Computed values

formula; symmetry; theory; formation energy [eV/atom]
Au3CuLa4; Pmm2, #25; DFT (r2SCAN); -0.7